First-principles data

1. Li2CN2 (I4/mmm): TPSS hole effective mass mh* harmonically averaged over directions 1.134 mₑ
2. In3 Li1 P2 Te2 (P-4m2, No. 115): GGA-PBEsol hole effective mass mh* harmonically averaged over directions 0.225 mₑ, G_Hill 16.34 GPa, VRH-averaged elastic modulus E 43.26 GPa, elastic modulus C11 80.84 GPa, elastic modulus C12 17.72 GPa
3. Cl3 H4 N1 Pb1 (R3, No. 146): TASK hole effective mass mh* harmonically averaged over directions 0.473 mₑ
4. CsRbPtCl4Br2 (I-4m2): GGA-PBEsol (remark: doubtful) hole effective mass mh* harmonically averaged over directions 2.510 mₑ
5. rubidium lithium lead sulfide RbLiPb2S3 (Cm, No. 8): r²SCAN (remark: doubtful: it relaxed to a cell whose proportions differ from the given one's by over 8%) hole effective mass mh* harmonically averaged over directions 1.712 mₑ, G_Hill 7.85 GPa, VRH-averaged elastic modulus E 18.88 GPa, Poisson's ratio from the Hill-averaged bulk and shear moduli 0.203, speed of sound (longitudinal, polycrystalline) 2.099 km/s
6. perovskite SrBiO3: r²SCAN (remark: doubtful) hole effective mass mh* harmonically averaged over directions 0.916 mₑ
7. In2S3 (indium sulphide) (R-3c, No. 167), +1.8% shear, axes [11-20] and [1-100]: r²SCAN hole effective mass mh* harmonically averaged over directions 0.699 mₑ, strain energy 0.664 meV/atom, stress in shear 0.513 GPa
8. ordered Mg0.5Zn1.5BeTe3 (P3m1, No. 156): r²SCAN+D3(BJ) hole effective mass mh* harmonically averaged over directions 0.361 mₑ
9. ScBiSe3 (P-1), on the lattice of ScBiS3: GGA-PBEsol hole effective mass mh* harmonically averaged over directions 0.379 mₑ
10. CuAs2O6 (P-1): WC (remark: doubtful) hole effective mass mh* harmonically averaged over directions 2.800 mₑ
11. C4H6N4O3Se2 (P-1, No. 2), using the C4H6N4O3S2 cell parameters: r²SCAN+D4 hole effective mass mh* harmonically averaged over directions 4.091 mₑ
12. B3 Li1 S5 (P1, No. 1): r²SCAN-L hole effective mass mh* harmonically averaged over directions 1.841 mₑ